Cu$_5$Pt [P2/m, #10] by HSE06 hybrid DFT → V/N 13 A^3/atom